When a free-standing (011) slab of polar orthorhombic (Pca21) Hf₀.₅Zr₀.₅O₂ with 8 cation layers (polar axis c, Hf and Zr in alternate planes, at -1.5% biaxial strain, with 1 × (OH⁻ added on the positive face and H⁺ added on the negative face) per 36 Å² cell) is calculated with r2SCAN+rVV10 (remark: not checked against measurements; sensitive to the arrangement of H; the k-mesh can miss a band edge), the ionization potential (IP) on the positive-polarization side is 6.91 eV, the ionization energy of the negative polar surface is 5.98 eV, the electron affinity (positive polarization face) is 2.77 eV, the P− surface electron affinity is 1.84 eV and the theoretical E_gap (counting any surface states) is 4.1 eV.
We ran r2SCAN+rVV10 on a free-standing (001) slab of polar orthorhombic (Pca21) ZrO₂ with 6 cation layers (c-axis polarization, per 27 Å² cell: 1 extra Cl⁻ on the positive side, 1 extra H⁺ on the negative side) (remark: the same calculation in HSE06 missed its lab check; sensitive to the arrangement of H; the k-mesh can miss a band edge) and found that its ionisation energy I from bulk Ev at the surface with positive bound charge is 7.17 eV and its E_vac − E_VBM(bulk) at the negative polar surface is 6.86 eV.
We ran one-shot HSE06 on r2SCAN+rVV10 orbitals and geometries on a free-standing brookite TiO₂(001) slab with 6 cation layers (indexed in a 9.2 × 5.4 × 5.1 Å basis, double-sided H₂O adsorption, 7 per side per 50 Å² cell) (remark: not checked against measurements; some molecules are loosely bound and turn easily; sensitive to the arrangement of H; the k-mesh can miss a band edge) and found that its ionization energy averaged over both surfaces is 7.61 eV.
We ran one-shot HSE06 on r2SCAN+rVV10 orbitals and geometries on an M-phase (P21/c) HfO₂ (001) film with 8 layers of metal ions and vacuum on both sides (26 Å² surface cell, 2 H₂O added to each of the top and bottom faces) (remark: not checked against measurements; sensitive to the arrangement of H; the k-mesh can miss a band edge) and found that its ionization energy averaged over both surfaces is 7.06 eV, its mean of the top- and bottom-surface EAs is 1.25 eV and its theoretical E_gap (counting any surface states) is 5.8 eV.